Ga dangling bond with two As and one O back-bond near the Al2O3/Ga-terminated GaAs(001) interface, 0.8 Å into the GaAs from interface 1, the upper cation-terminated (001) face of GaAs against Al2O3, total charge 0, reaction: among the atoms of Ga• + HF, a step that breaks As-Ga, Al-O and F-H and forms Al-F | DFT-r2SCAN (remark: one path at one site in one model; a more direct path may be much lower; not checked against measurements) | transition-state energy relative to the isolated neutral dangling bond and gas-phase HF -0.14 eV
•Ga≡N3 defect near the interface of SiO2 on polar-face Al0.25Ga0.75N, 0.6 Å into the Al0.25Ga0.75N from interface 1, the metal face, (0001), of Al0.25Ga0.75N against SiO2, total charge 0, reaction: among the atoms of Ga• + HF, a step that breaks F-H and forms Al-F and O-H | r2SCAN+rVV10 (remark: one path at one site in one model; a more direct path may be much lower; an end point may not be fully relaxed; a doubtful saddle; no saddle lies above both ends; more than one step, with one saddle converged; not checked against measurements) | transition-state energy relative to the isolated neutral dangling bond and gas-phase HF -0.79 eV